{"formula": "the transition state of the gas-phase ligand exchange Si(CH3)3(N(CH3)2) + AlH3 → SiH(CH3)2(N(CH3)2) + AlH2(CH3)", "case": "singlet path", "xc": "ωB97X-D3(BJ)", "interatomic distance R(Si-C) of the cleaving bond [angstrom]": 2.06, "Si-C Mayer bond order (breaking bond)": 0.78, "interatomic distance R(Al-H) of the cleaving bond [angstrom]": 2.13, "Al-H Mayer bond order (breaking bond)": 0.17, "incipient Si–H bond distance [angstrom]": 1.59, "Mayer's bond order for the nascent silicon-hydrogen bond": 0.69}
{"formula": "gaseous Si(nPr)(OMe)2⁺", "case": "singlet, cation of: dimethoxo(propyl)silicon", "xc": "ωB97X-D3(BJ)", "Si–C interatomic distance (central atom to ligand) [angstrom]": 1.828, "Si–O interatomic distance (central atom to ligand) [angstrom]": 1.568, "C-Si-O bond angle (min.) [°]": 118, "max. bond angle C-Si-O [°]": 126, "bond angle ∠(O–Si–O) [°]": 117}
{"formula": "first intermediate in the aqueous cleavage of the Si-C bond of Si(OH)3-CH2SiH3 (a cluster model of SiC or SiCO) by H3PO4", "case": "3 further explicit waters, etchant at 1 mol/L, dissociative path; at this point: with the bond whole", "xc": "B3LYP-D4/C-PCM", "interatomic distance r(Si-C) for the bond to the departing group [angstrom]": 2.026}
{"formula": "the first intermediate in the aqueous cleavage of the Si-C bond of Si(NH2)3-CH2SiH3 (a cluster model of SiCN) by water", "case": "3 further explicit waters, in pure water, associative path; at this point: adduct", "xc": "B3LYP-D4/C-PCM", "interatomic distance r(Si-C) for the bond to the departing group [angstrom]": 1.888, "internuclear separation R(Si–O) of the new bond [angstrom]": 1.755, "angle between the newly formed bond and the leaving-group bond [°]": 97}
{"formula": "ligand-exchange reaction Si(CH₃)₃(N(CH₃)₂) + BH₃ → SiH(CH₃)₂(N(CH₃)₂) + BH₂CH₃ in the gas phase", "xc": "ωB97X-D3(BJ)", "length of the reacting Si–C bond in the first reactant [angstrom]": 1.87, "Mayer's bond order for the reacting silicon-carbon bond in the first-listed reactant": 1.13, "Si Hirshfeld charge (first reactant) [e]": 0.41, "length of the boron–hydrogen bond that reacts in the second reactant [angstrom]": 1.20, "Mayer bond index for the B-H bond that reacts in the second reactant": 0.98, "Hirshfeld (stockholder) charge of boron in the second reactant [e]": 0.18}
{"formula": "gaseous Si(iBu)F2⁺", "case": "singlet, cation of: difluoro(isobutyl)silicon", "xc": "ωB97X-D3(BJ)", "Si–C interatomic distance (central atom to ligand) [angstrom]": 1.811, "Si–F interatomic distance (central atom to ligand) [angstrom]": 1.554, "angle C-Si-F [°]": 123, "bond angle ∠(F–Si–F) [°]": 112}
{"formula": "second transition state in the aqueous cleavage of the Si-C bond of Si(OH)3-CH3 (a cluster model of a low-k organosilicate) by HF2⁻", "case": "3 further explicit waters, etchant at 1 mol/L, associative path; at this point: Si-C breaks and H transfer", "xc": "B3LYP-D4/C-PCM", "interatomic distance r(Si-C) for the bond to the departing group [angstrom]": 2.134, "unsigned wavenumber of the imaginary mode [cm^-1]": 1147}
{"formula": "the transition state of the gas-phase reaction Al(CH3)3 + Si(NH2)4 → Al(CH3)2(NH2) + Si(CH3)(NH2)3", "case": "singlet path; second reactant: a molecular model of an amino group; surface modeled: silicon nitride", "xc": "ωB97X-D3(BJ)", "incipient Si–C bond distance [angstrom]": 2.35, "Mayer's bond order for the nascent silicon-carbon bond": 0.44}
{"formula": "Nb(CH₃)₃Cl₂ + SiH₂Cl₂ → Nb(CH₃)₂Cl₃ + SiH₂ClCH₃ ligand-exchange transition state in the gas phase", "case": "singlet-state reaction", "xc": "ωB97X-D3(BJ)", "incipient Si–C bond distance [angstrom]": 2.42, "Mayer's bond order for the nascent silicon-carbon bond": 0.34}
{"formula": "gaseous SiMe(OH)3", "xc": "PBE0-D3(BJ)", "interatomic distance between the central silicon atom and the carbon atom of the ligand [angstrom]": 1.846, "min. d(Si-O) (central atom–ligand) [angstrom]": 1.638, "longest Si-O bond length, centre to ligand [angstrom]": 1.648, "IAO atomic charge at the Si centre [e]": 1.72, "q(Si) of the central atom from Bader analysis [e]": 3.18}
{"formula": "the intermediate in the aqueous cleavage of the Si-C bond of SiF3-CH2SiH3 (a cluster model of SiC or SiCO) by acid hydrolysis with H3O⁺", "case": "3 further explicit waters, etchant at 1 mol/L, associative path; at this point: adduct", "xc": "B3LYP-D4/C-PCM", "interatomic distance r(Si-C) for the bond to the departing group [angstrom]": 1.850, "internuclear separation R(Si–O) of the new bond [angstrom]": 1.974, "angle between the newly formed bond and the leaving-group bond [°]": 93}
{"formula": "gaseous SiMeBr⁺", "case": "doublet, cation of: bromo(methyl)silicon", "xc": "ωB97X-D3(BJ)", "Si–C distance [angstrom]": 1.848, "Si–Br distance [angstrom]": 2.117, "angle Br-Si-C [°]": 119}
{"formula": "transition state of the gas-phase reaction RuCp2 + Si(CH3)(OSiH3)3 → Ru(CH3)Cp + Si(OSiH3)3(cyclo[CHCHCHCHCH])", "case": "singlet path; second reactant: a molecular model of a methyl; surface modeled: a low-k organosilicate", "xc": "ωB97X-D3(BJ)", "remark": "another of the model's groups binds in the highest saddle, which may lie too low", "incipient Si–C bond distance [angstrom]": 1.90, "Mayer's bond order for the nascent silicon-carbon bond": 1.00}
{"formula": "gaseous SiMe3(OtBu)", "case": "name: (tert-butoxy)trimethylsilane", "xc": "ωB97X-D3(BJ)", "Si–C interatomic distance (central atom to ligand) [angstrom]": 1.864, "Si–O distance [angstrom]": 1.650, "smallest ∠(C–Si–C) [°]": 109, "maximum C-Si-C angle [°]": 110, "C-Si-O bond angle (min.) [°]": 104, "max. bond angle C-Si-O [°]": 113}
{"formula": "transition state of the gas-phase reaction Hf(CH3O)3Cp + SiH(NH2)3 → HfH(CH3O)3 + Si(NH2)3(cyclo[CHCHCHCHCH])", "case": "singlet path; second reactant: a molecular model of a hydride on nitride; surface modeled: silicon nitride", "xc": "ωB97X-D3(BJ)", "remark": "another of the model's groups binds in the highest saddle, which may lie too low", "incipient Si–C bond distance [angstrom]": 2.10, "Mayer's bond order for the nascent silicon-carbon bond": 0.70}
{"formula": "gaseous SiMe(OSiH3)⁻", "case": "doublet, anion of: methyl(siloxo)silicon", "xc": "ωB97X-D3(BJ)", "Si–C interatomic distance (central atom to ligand) [angstrom]": 1.943, "Si–O interatomic distance (central atom to ligand) [angstrom]": 1.773, "C-Si-O angle (at the central atom) [degrees]": 95}
{"formula": "first transition state in the aqueous cleavage of the Si-C bond of Si(OSiH3)2(OH)-CH3 (a cluster model of a low-k organosilicate) by acid hydrolysis with H3O⁺", "case": "3 further explicit waters, etchant at 1 mol/L, dissociative path; at this point: Si-C breaks and 3 H transfers", "xc": "B3LYP-D4/C-PCM", "interatomic distance r(Si-C) for the bond to the departing group [angstrom]": 1.980, "unsigned wavenumber of the imaginary mode [cm^-1]": 508}
{"formula": "second transition state in the aqueous cleavage of the Si-C bond of Si(OH)3-C≡CH (a cluster model of a low-k film, as made or after a plasma) by OH⁻", "case": "3 further explicit waters, etchant at 1 mol/L, associative path; at this point: Si-C breaks and H transfer", "xc": "B3LYP-D4/C-PCM", "interatomic distance r(Si-C) for the bond to the departing group [angstrom]": 2.584, "unsigned wavenumber of the imaginary mode [cm^-1]": 181}
{"formula": "gaseous Si(nBu)Cl3⁻", "case": "doublet, anion of: butyltrichlorosilane", "xc": "ωB97X-D3(BJ)", "Si–C interatomic distance (central atom to ligand) [angstrom]": 1.890, "min. Si-Cl distance (centre to ligand) [angstrom]": 2.121, "longest centre–ligand distance r_max(Si–Cl) [angstrom]": 2.286, "C-Si-Cl bond angle (min.) [°]": 96, "max. bond angle C-Si-Cl [°]": 104, "smallest ∠(Cl–Si–Cl) [°]": 99}
{"formula": "first transition state in the aqueous cleavage of the Si-C bond of Si(OH)2F-CH3 (a cluster model of a low-k organosilicate) by OH⁻", "case": "3 further explicit waters, etchant at 1 mol/L, associative path; at this point: Si-O forms and H transfer", "xc": "B3LYP-D4/C-PCM", "interatomic distance r(Si-C) for the bond to the departing group [angstrom]": 1.856, "unsigned wavenumber of the imaginary mode [cm^-1]": 134, "Si···O distance for the bond being formed [angstrom]": 2.469, "angle between the forming bond and the leaving-group bond [°]": 84}
{"formula": "the transition state of the gas-phase insertion Si(CH3)3(N(CH3)2) + SiH2 → CH3N(CH3)Si(CH3)2SiH2CH3", "case": "singlet path", "xc": "ωB97X-D3(BJ)", "interatomic distance R(Si-C) of the cleaving bond [angstrom]": 2.14, "Si-C Mayer bond order (breaking bond)": 0.60, "d(Si–Si) of the forming bond [angstrom]": 2.47, "forming-bond Si-Si bond order (Mayer)": 0.63, "incipient Si–C bond distance [angstrom]": 2.20, "Mayer's bond order for the nascent silicon-carbon bond": 0.58}
{"formula": "the intermediate in the aqueous cleavage of the Si-C bond of SiF3-CH3 (a cluster model of a low-k organosilicate) by OH⁻", "case": "2 further explicit waters, etchant at 1 mol/L, associative path; at this point: adduct", "xc": "B3LYP-D4/C-PCM", "interatomic distance r(Si-C) for the bond to the departing group [angstrom]": 1.867, "internuclear separation R(Si–O) of the new bond [angstrom]": 1.690, "angle between the newly formed bond and the leaving-group bond [°]": 123}
{"formula": "the second transition state in the aqueous oxidation of the Si-C bond of Si(OH)3-CH3 (a cluster model of a low-k organosilicate) by H2SO5", "case": "3 further explicit waters, etchant at 1 mol/L, its parts already together, multistep oxidation; at this point: C-O forms, Si-C breaks, O-O breaks and 2 H transfers", "xc": "B3LYP-D4/C-PCM", "interatomic distance r(Si-C) for the bond to the departing group [angstrom]": 2.040, "unsigned wavenumber of the imaginary mode [cm^-1]": 538}
{"formula": "second transition state in the aqueous cleavage of the Si-C bond of Si(OH)3-CH(SiH3)2 (a cluster model of SiC or SiCO) by HF", "case": "3 further explicit waters, etchant at 1 mol/L, associative path; at this point: Si-C breaks and 2 H transfers", "xc": "B3LYP-D4/C-PCM", "interatomic distance r(Si-C) for the bond to the departing group [angstrom]": 2.854, "unsigned wavenumber of the imaginary mode [cm^-1]": 198}
{"formula": "transition state for the gas-phase silylation reaction SiH(CH₃)₃ + Si₂H₆ → CH₃SiH(CH₃)SiH₃ + SiH₃CH₃", "case": "singlet-state reaction", "xc": "ωB97X-D3(BJ)", "interatomic distance R(Si-C) of the cleaving bond [angstrom]": 2.33, "Si-C Mayer bond order (breaking bond)": 0.40, "breaking Si–Si bond length [angstrom]": 2.46, "MBO of the breaking Si–Si bond": 0.60, "d(Si–Si) of the forming bond [angstrom]": 2.67, "forming-bond Si-Si bond order (Mayer)": 0.39}
{"formula": "Rh(CH₂CHCH₂)₃ + SiH₂Cl₂ → RhH(CH₂CHCH₂)₂ + SiHCl₂CH₂CHCH₂ ligand-exchange transition state in the gas phase", "case": "singlet-state reaction", "xc": "ωB97X-D3(BJ)", "incipient Si–C bond distance [angstrom]": 2.12, "Mayer's bond order for the nascent silicon-carbon bond": 0.64}
{"formula": "second transition state in the aqueous cleavage of the Si-C bond of Si(OH)3-CH2NH2 (a cluster model of a low-k film, as made or after a plasma) by OH⁻", "case": "3 further explicit waters, etchant at 1 mol/L, associative path; at this point: Si-C breaks and H transfer", "xc": "B3LYP-D4/C-PCM", "interatomic distance r(Si-C) for the bond to the departing group [angstrom]": 2.699, "unsigned wavenumber of the imaginary mode [cm^-1]": 224}
{"formula": "intermediate in the aqueous oxidation of the Si-C bond of Si(OSiH3)3-CH3 (a cluster model of a low-k organosilicate) by H2SO5", "case": "3 further explicit waters, etchant at 1 mol/L, its parts already together, multistep oxidation; at this point: adduct", "xc": "B3LYP-D4/C-PCM", "interatomic distance r(Si-C) for the bond to the departing group [angstrom]": 1.862}
{"formula": "gaseous SiMe2F2", "case": "name: difluorodimethylsilane", "xc": "ωB97X-D3(BJ)", "Si–C interatomic distance (central atom to ligand) [angstrom]": 1.847, "Si–F interatomic distance (central atom to ligand) [angstrom]": 1.602, "bond angle ∠(C–Si–C) [°]": 116, "angle C-Si-F [°]": 109, "bond angle ∠(F–Si–F) [°]": 106}
{"formula": "gaseous SiMe3(NMe2)", "case": "name: (dimethylamino)trimethylsilane (DMATMS)", "xc": "ωB97X-D3(BJ)", "Si–C interatomic distance (central atom to ligand) [angstrom]": 1.872, "Si–N distance [angstrom]": 1.737, "smallest ∠(C–Si–C) [°]": 109, "maximum C-Si-C angle [°]": 110, "C-Si-N bond angle (min.) [°]": 109, "max. bond angle C-Si-N [°]": 112}
{"formula": "the second transition state in the aqueous cleavage of the Si-C bond of Si(CH2SiH3)2F-CH2SiH3 (a cluster model of SiC or SiCO) by OH⁻", "case": "3 further explicit waters, etchant at 1 mol/L, associative path; at this point: Si-C breaks and H transfer", "xc": "B3LYP-D4/C-PCM", "interatomic distance r(Si-C) for the bond to the departing group [angstrom]": 2.711, "unsigned wavenumber of the imaginary mode [cm^-1]": 283}
{"formula": "first transition state in the aqueous cleavage of the Si-C bond of Si(OH)3-CH2OH (a cluster model of a low-k film, as made or after a plasma) by HF2⁻", "case": "3 further explicit waters, etchant at 1 mol/L, associative path; at this point: Si-F forms", "xc": "B3LYP-D4/C-PCM", "interatomic distance r(Si-C) for the bond to the departing group [angstrom]": 1.885, "unsigned wavenumber of the imaginary mode [cm^-1]": 150, "Si···F distance for the bond being formed [angstrom]": 2.276, "angle between the forming bond and the leaving-group bond [°]": 83}